LDA predicts that Sr2HfGeO6 (space group Fm-3m) (remark: doubtful: it includes the strain energy of another functional's geometry) has a ΔHf of -3.27 eV per atom.
SevenNet-0 (machine-learned potential) predicts that Ga4N3F3 (space group C2) has a ΔHf of -1.08 eV per atom.
As measured, InI (Cmcm) has a formation enthalpy of -116.3 kJ/mol, or -0.6027 eV/atom (298 K). PET-OMAD-S (machine-learned potential) gives InI (space group P63/mmc) a ΔHf of -0.43 eV per atom.
PW91 gives Ag2In intermetallic (space group P63/mmc) (remark: doubtful: it includes the strain energy of another functional's geometry) a ΔHf of 0.03 eV per atom.
PBE predicts that manganese gallate (space group Fd-3m) (remark: not the ground state; doubtful: it includes the strain energy of another functional's geometry) has a ΔHf of -1.75 eV per atom.
PBE predicts that strontium calcium vanadium oxide (SrCaVO4) (space group I4mm) (remark: doubtful: it includes the strain energy of another functional's geometry) has a ΔHf of -2.74 eV per atom.
PBEsol gives barium lanthanum tantalum oxide (Ba2LaTaO6) (space group P4/mmm) a ΔHf of -2.90 eV per atom.
LDA+SOC predicts that Rb4STe (space group R-3m) (remark: doubtful: it includes the strain energy of another functional's geometry) has a ΔHf of -1.04 eV per atom.
PBE+D3 gives In2PSb (space group P-4m2) a ΔHf of -0.15 eV per atom.
PBE predicts that cesium bismuth niobium chloride (Cs4BiNbCl12) (space group R-3m) has a ΔHf of -1.62 eV per atom.
PET-OMat-S (machine-learned potential) gives Fe5Co3Mn2 intermetallic (space group P4/mmm) a ΔHf of 0.01 eV per atom.
PBEsol gives strontium lead titanium oxide (Sr2PbTiO6) (space group P4mm) a ΔHf of -2.43 eV per atom.
PBE gives V2Re3CoGa2 intermetallic (space group R3m) (remark: doubtful: it includes the strain energy of another functional's geometry) a ΔHf of -0.06 eV per atom.
PBE gives strontium aluminum zirconium oxide (SrAl2ZrO6) (space group R32) a ΔHf of -3.00 eV per atom.
PBE gives Co5Pd (space group P-3m1) (remark: doubtful: it includes the strain energy of another functional's geometry) a ΔHf of 0.07 eV per atom.
r²SCAN predicts that HfWCN (space group Pmn21) (remark: doubtful: it includes the strain energy of another functional's geometry) has a ΔHf of -0.63 eV per atom.
PET-OMat-S (machine-learned potential) predicts that Ru4GeSi3 (space group R3) has a ΔHf of -0.51 eV per atom.
PBEsol predicts that Zr3SSe5 (space group P3m1) (remark: doubtful: it includes the strain energy of another functional's geometry) has a ΔHf of -1.41 eV per atom.
MACE-MPA-0 (machine-learned potential) predicts that thallium copper tin sulfide (Tl2Cu2SnS4) (space group Ibam) has a ΔHf of -0.33 eV per atom.
PBEsol+D3(BJ) predicts that Be3MgS2Te2 (space group R3m) has a ΔHf of -0.73 eV per atom.
PBE gives rubidium palladium sulfide (Rb2Pd3S4) (space group Fddd) a ΔHf of -0.74 eV per atom.
rSCAN predicts that lutetium indium nitride (LuInN2) (space group P3m1) (remark: doubtful: it includes the strain energy of another functional's geometry) has a ΔHf of -0.94 eV per atom.
PBE gives tin zinc telluride (SnZnTe2) (space group Cm) a ΔHf of -0.32 eV per atom.
PBE predicts that Hg2TeS (space group R-3m) has a ΔHf of 0.00 eV per atom.